Simulation summary

With LAK with a full core hole on r2SCAN geometries, we obtain for an O atom (of a hydroxyl; neighbours In at 2.12 Å (which has 6 O), In at 2.13 Å (6 O); H at 0.963 Å; 0.96 Å from the defect) at interstitial H (charge +1; as a hydroxyl; nearest metals In at 2.6 Å, In at 2.7 Å, Ga at 3.0 Å, Ga at 3.0 Å and Zn at 3.4 Å) in amorphous-phase InGaZnO4 (broadening = 1 eV, energy calibrated to expt. ZnO peak) (remark: not checked against measurements; a learned potential made the glass) a peak cross-section of the O K-edge absorption (1st of 3 peaks) of 1.23 Mb, a peak cross-section of the O K-edge absorption (2nd of 3 peaks) of 0.97 Mb and a peak cross-section of the O K-edge absorption (3rd of 3 peaks) of 0.58 Mb.
With r2SCAN with half a core hole, we obtain for an O atom (neighbours Ga at 1.84 Å (which has 4 O), In at 2.09 Å (5 O), In at 2.14 Å (6 O)) in amorphous oxide with a metal composition of In:Ga:Zn = 5:1:3 (no defects, quench #2, broadening = 1 eV, energy calibrated to expt. ZnO peak) (remark: not checked against measurements; a learned potential made the glass) a peak cross-section of the O K-edge absorption (1st of 3 peaks) of 1.08 Mb, a peak cross-section of the O K-edge absorption (2nd of 3 peaks) of 1.21 Mb and a peak cross-section of the O K-edge absorption (3rd of 3 peaks) of 0.83 Mb.
With r2SCAN with a full core hole, we obtain for an O atom (of a hydroxyl; neighbours Zn at 2.03 Å (which has 4 O), Zn at 2.05 Å (5 O), In at 2.26 Å (5 O); H at 0.979 Å; 0.98 Å from the defect) at interstitial H (charge +1; as a hydroxyl; nearest metals Zn at 2.3 Å, Zn at 2.4 Å, Zn at 2.4 Å, In at 2.5 Å and Ga at 3.0 Å) in amorphous oxide with a metal composition of In:Ga:Zn = 4:2:3 (broadening = 1 eV, energy calibrated to expt. ZnO peak) (remark: not checked against measurements; a learned potential made the glass) a peak cross-section of the O K-edge absorption (1st of 2 peaks) of 1.57 Mb and a peak cross-section of the O K-edge absorption (2nd of 2 peaks) of 0.47 Mb.